DFT results

| Crystal | Symmetry | Theory | Calculated smallest direct band-gap energy Eg,dir [eV] |
|---|---|---|---|
| KTaF6 | No. 163 | hybrid DFT (HSE06) | 8.82 |